N on O's site in amorphous InGaZnO4, at an O site originally bonded to Ga at 1.92 Å, Zn at 2.00 Å, Ga at 2.11 Å, In at 2.25 Å | DD-PBE0 (remark: a learned potential made the glass; not checked against measurements, and a related check on crystals missed; one site in one model) | transition level below conduction band (+1/-1) 1.42 eV | transition level above valence band (+1/-1) 1.94 eV